DFT results

Calculations on a single N2 molecule in an interstitial position in low-density (5.24 g/cm³) amorphous InGaZnO4 (charge 0, as an N2 molecule, with N bonded to no metal, and N bonded to In at 2.61 Å) with DFT-r2SCAN (remark: a learned potential made the glass) yield a length of the N-N bond of 1.091 angstrom, a highest local vibrational mode frequency of the defect (harmonic, frozen host) of 2427 cm⁻¹ and a mean Bader charge on those nitrogen atoms of -0.01 e.

With rev-vdW-DF2, we obtain for substitutional Sb on one Al site 1.1 Å below the Al-terminated Al3Ti(110) surface a height of Sb relative to the top atomic plane of the clean surface of -0.85 angstrom, a Δr(Sb) relative to the lattice site of 0.26 angstrom, a distance between Sb and the closest Ti atom of 2.70 angstrom, a distance between Sb and the closest Al atom of 2.86 angstrom, a q_Bader(Sb) of -1.24 e and a largest shift in a host atom's position of 0.19 angstrom.